{"compound": "TaHfTe4", "space_group": "P2/m", "method": "PBE+D3(BJ)", "volume [Å³/atom]": 27}
{"compound": "Pd6SiGe2", "space_group": "P-6", "method": "PET-OMat-S (machine-learned potential)", "formation energy [eV/atom]": -0.6}